MEAM (force field) predicts that CoNi₅ intermetallic [P4/mmm, #123] has an elastic stiffness constant C44 of 128.4 GPa, a ν (Hill average) of 0.292, a longitudinal acoustic velocity (polycrystalline average) of 5.993 km s⁻¹, a transverse acoustic velocity v_T in polycrystalline form of 3.250 km s⁻¹ and a Debye temperature (elastic) of 486.2 K.

MACE-MPA-0 (machine-learned potential) gives As₂La₂O₂PdZn [P-4m2, #115] an elastic stiffness constant C44 of 29.33 GPa, a ν (Hill average) of 0.330, a longitudinal acoustic velocity (polycrystalline average) of 4.248 km s⁻¹, a transverse acoustic velocity v_T in polycrystalline form of 2.142 km s⁻¹ and a Debye temperature (elastic) of 270.6 K.

MACE-MPA-0 (machine-learned potential) predicts that Mn₂STe [I-42d, #122] (remark: not the ground state) has an elastic stiffness constant C44 of 19.73 GPa, a ν (Hill average) of 0.325, a longitudinal acoustic velocity (polycrystalline average) of 3.766 km s⁻¹, a transverse acoustic velocity v_T in polycrystalline form of 1.916 km s⁻¹ and a Debye temperature (elastic) of 212.2 K.

LDA gives CsNa₂Bi intermetallic [Fm-3m, #225] (on the lattice of CsNa2Sb) an elastic stiffness constant C44 of 12.29 GPa, a ν (Hill average) of 0.256, a longitudinal acoustic velocity (polycrystalline average) of 2.867 km s⁻¹, a transverse acoustic velocity v_T in polycrystalline form of 1.643 km s⁻¹ and a Debye temperature (elastic) of 174.4 K.

PET-OMat-S (machine-learned potential) predicts that Fe₂Co₅Ni₃ intermetallic [P3m1, #156] has an elastic stiffness constant C44 of 54.83 GPa, a ν (Hill average) of 0.297, a longitudinal acoustic velocity (polycrystalline average) of 5.286 km s⁻¹, a transverse acoustic velocity v_T in polycrystalline form of 2.841 km s⁻¹ and a Debye temperature (elastic) of 425.1 K.

PET-OMat-S (machine-learned potential) predicts that Mn₂Fe₃Pt₂Ni₃ intermetallic [P4/mmm, #123] (remark: not the ground state) has an elastic stiffness constant C44 of 98.73 GPa, a ν (Hill average) of 0.322, a longitudinal acoustic velocity (polycrystalline average) of 4.917 km s⁻¹, a transverse acoustic velocity v_T in polycrystalline form of 2.519 km s⁻¹ and a Debye temperature (elastic) of 359.3 K.

PBEsol predicts that Y₂AuMg intermetallic [Fm-3m, #225] (on the lattice of Y2AuZn) has an elastic stiffness constant C44 of 46.20 GPa, a ν (Hill average) of 0.345, a longitudinal acoustic velocity (polycrystalline average) of 4.203 km s⁻¹, a transverse acoustic velocity v_T in polycrystalline form of 2.047 km s⁻¹ and a Debye temperature (elastic) of 243.8 K.

MACE-MPA-0 (machine-learned potential) gives BaGa2HfO6 [P4/mmm] an elastic stiffness constant C44 of 71.33 GPa, a ν (Hill average) of 0.303, a longitudinal acoustic velocity (polycrystalline average) of 5.819 km s⁻¹, a transverse acoustic velocity v_T in polycrystalline form of 3.096 km s⁻¹ and a Debye temperature (elastic) of 453.3 K.

PET-OMat-S (machine-learned potential) predicts that As₃PSi₄Ti₂V₂ [I4mm, #107] has an elastic stiffness constant C44 of 86.97 GPa, a ν (Hill average) of 0.221, a longitudinal acoustic velocity (polycrystalline average) of 7.151 km s⁻¹, a transverse acoustic velocity v_T in polycrystalline form of 4.281 km s⁻¹ and a Debye temperature (elastic) of 572.6 K.

In experiments on Sn (I41/amd), the Poisson's ratio is 0.33 (293 K, annealed), the longitudinal speed of sound is 3.32 km/s (293 K, isotropic solid), the transverse speed of sound is 1670 m/s (298 K, rolled) and the Debye temperature is 196 K (calorimetric). SevenNet-l3i5 (machine-learned potential) gives bct Sn [I4/mmm, #139] an elastic stiffness constant C44 of 1.41 GPa, a ν (Hill average) of 0.469, a longitudinal acoustic velocity (polycrystalline average) of 2.637 km s⁻¹, a transverse acoustic velocity v_T in polycrystalline form of 0.638 km s⁻¹ and a Debye temperature (elastic) of 71.34 K.

GFN1-xTB (tight binding) gives tungsten cobalt silicide (WCo₃Si₅) [I-4m2, #119] an elastic stiffness constant C44 of 56.69 GPa, a ν (Hill average) of 0.361, a longitudinal acoustic velocity (polycrystalline average) of 6.119 km s⁻¹, a transverse acoustic velocity v_T in polycrystalline form of 2.855 km s⁻¹ and a Debye temperature (elastic) of 393.5 K.

PET-OMat-S (machine-learned potential) gives CuGeMn₂O₆ [R3, #146] an elastic stiffness constant C44 of 21.12 GPa, a ν (Hill average) of 0.394, a longitudinal acoustic velocity (polycrystalline average) of 6.007 km s⁻¹, a transverse acoustic velocity v_T in polycrystalline form of 2.516 km s⁻¹ and a Debye temperature (elastic) of 387.3 K.

PBEsol predicts that MgY2Pd3 [P4/mmm] has an elastic stiffness constant C44 of 39.06 GPa, a ν (Hill average) of 0.336, a longitudinal acoustic velocity (polycrystalline average) of 4.431 km s⁻¹, a transverse acoustic velocity v_T in polycrystalline form of 2.204 km s⁻¹ and a Debye temperature (elastic) of 275.3 K.

MACE-MPA-0 (machine-learned potential) gives Bi₄SbY₅ [I4/m, #87] an elastic stiffness constant C44 of 21.33 GPa, a ν (Hill average) of 0.254, a longitudinal acoustic velocity (polycrystalline average) of 3.574 km s⁻¹, a transverse acoustic velocity v_T in polycrystalline form of 2.053 km s⁻¹ and a Debye temperature (elastic) of 214.8 K.

r²SCAN gives TlIrS2 [P63/mmc] (on the lattice of CsIrS2) an elastic stiffness constant C44 of 8.59 GPa, a ν (Hill average) of 0.310, a longitudinal acoustic velocity (polycrystalline average) of 2.977 km s⁻¹, a transverse acoustic velocity v_T in polycrystalline form of 1.562 km s⁻¹ and a Debye temperature (elastic) of 184.6 K.

MACE-MPA-0 (machine-learned potential) gives Mg2SnSiN4 [I-4] an elastic stiffness constant C44 of 113.9 GPa, a ν (Hill average) of 0.276, a longitudinal acoustic velocity (polycrystalline average) of 7.585 km s⁻¹, a transverse acoustic velocity v_T in polycrystalline form of 4.219 km s⁻¹ and a Debye temperature (elastic) of 601.0 K.

PET-OMat-S+D3(BJ) (machine-learned potential) predicts that AsGa₂P [R-3m, #166] has an elastic stiffness constant C44 of 34.18 GPa, a ν (Hill average) of 0.251, a H_V (empirical estimate) of 6.047 GPa, a longitudinal acoustic velocity (polycrystalline average) of 5.081 km s⁻¹, a transverse acoustic velocity v_T in polycrystalline form of 2.930 km s⁻¹ and a Debye temperature (elastic) of 346.5 K.

PET-OMat-S (machine-learned potential) predicts that NiAuCo₃In intermetallic [P-6m2, #187] has an elastic stiffness constant C44 of 21.57 GPa, a ν (Hill average) of 0.406, a longitudinal acoustic velocity (polycrystalline average) of 4.110 km s⁻¹, a transverse acoustic velocity v_T in polycrystalline form of 1.632 km s⁻¹ and a Debye temperature (elastic) of 229.1 K.

MACE-MPA-0 (machine-learned potential) gives YCoFeGe2 [I-4m2] an elastic stiffness constant C44 of 71.44 GPa, a ν (Hill average) of 0.287, a longitudinal acoustic velocity (polycrystalline average) of 5.370 km s⁻¹, a transverse acoustic velocity v_T in polycrystalline form of 2.935 km s⁻¹ and a Debye temperature (elastic) of 386.8 K.

PET-OMat-S (machine-learned potential) gives CoCuAgAl3 [I4/mmm] an elastic stiffness constant C44 of 66.39 GPa, a ν (Hill average) of 0.329, a longitudinal acoustic velocity (polycrystalline average) of 5.451 km s⁻¹, a transverse acoustic velocity v_T in polycrystalline form of 2.755 km s⁻¹ and a Debye temperature (elastic) of 384.0 K.

PET-OMat-S (machine-learned potential) gives lutetium platinum arsenide (LuPt₅As) [P4/mmm, #123] an elastic stiffness constant C44 of 61.04 GPa, a ν (Hill average) of 0.342, a longitudinal acoustic velocity (polycrystalline average) of 3.921 km s⁻¹, a transverse acoustic velocity v_T in polycrystalline form of 1.922 km s⁻¹ and a Debye temperature (elastic) of 249.9 K.

MACE-MPA-0 (machine-learned potential) predicts that GeO₆PbTe [P312, #149] has an elastic stiffness constant C44 of 35.91 GPa, a ν (Hill average) of 0.290, a longitudinal acoustic velocity (polycrystalline average) of 4.920 km s⁻¹, a transverse acoustic velocity v_T in polycrystalline form of 2.677 km s⁻¹ and a Debye temperature (elastic) of 366.3 K.

PET-OMAD-S+D3(BJ) (machine-learned potential) gives indium gallium nitride (In₂GaN₃) [P-4m2, #115] an elastic stiffness constant C44 of 83.36 GPa, a ν (Hill average) of 0.323, a H_V (empirical estimate) of 9.159 GPa, a longitudinal acoustic velocity (polycrystalline average) of 5.823 km s⁻¹, a transverse acoustic velocity v_T in polycrystalline form of 2.975 km s⁻¹ and a Debye temperature (elastic) of 413.8 K.

SevenNet-l3i5 (machine-learned potential) gives potassium niobium vanadium sulfide (K₂NbVS₄) [P-6m2, #187] an elastic stiffness constant C44 of 25.78 GPa, a ν (Hill average) of 0.266, a longitudinal acoustic velocity (polycrystalline average) of 5.264 km s⁻¹, a transverse acoustic velocity v_T in polycrystalline form of 2.971 km s⁻¹ and a Debye temperature (elastic) of 362.2 K.